Simulation summary

crystal, case, theory, remark, enthalpy relative to the separated reactants at 298 K [kJ/mol]
the reactant complex of the gas-phase oxidative addition Ru(Me-amd)2(CO) + NH3 → RuH(Me-amd)2(NH2)(CO), "singlet; Me-amd: N,N'-dimethylacetamidinate", PW6B95-D3(BJ)//ωB97X-D3(BJ), not checked against measurements, -94.4
an intermediate of the gas-phase ligand exchange TaI5 + BH3 → TaHI4 + BH2I, "singlet, with both the old and the new bonds", PBE0-D3(BJ)//ωB97X-D3(BJ), not checked against measurements, -95.0
reactant complex of the gas-phase oxidative addition Rh(acac) + CH3OH → RhH(CH3O)(acac), triplet; acac: acetylacetonate, ωB97M-V//ωB97X-D3(BJ), not checked against measurements; a ground state's spin is unsure, -70.0
association complex formed by MoCl₄ and Si₂H₆ in the gas phase before they exchange ligands to yield MoHCl₃ and SiH₃SiH₂Cl, triplet state, PW6B95-D3(BJ)//ωB97X-D3(BJ), not checked against measurements, -18.1
the reactant complex of the gas-phase ligand exchange AlF3 + SiH3N(CH3)2 → Al(N(CH3)2)F2 + SiH3F, singlet, PBE0-D3(BJ)//ωB97X-D3(BJ), not checked against measurements, -162.9
pre-reaction complex for the gas-phase abstraction reaction AlH(CH₃)₂ + O → Al(CH₃)₂ + OH, triplet state, PBE0-D3(BJ)//ωB97X-D3(BJ), not checked against measurements, -163.2
the reactant complex of the gas-phase abstraction Cu(iPr-amd) + OH → Cu(CH3CH(CH3)NC(CH2)NCH(CH3)CH3) + H2O, "doublet; iPr-amd: N,N'-diisopropylacetamidinate", r2SCAN-D4//ωB97X-D3(BJ), not checked against measurements, -324.8
reactant complex of the gas-phase reaction Hf(CH3O)3Cp + cyclo[OSiH2OSiH2] → Hf(OSiH2OSiH2OCH3)(CH3O)2Cp, singlet; second reactant: a molecular model of a siloxane ring of two Si; surface modeled: silica, PBE0-D3(BJ)//ωB97X-D3(BJ), not checked against measurements, -58.9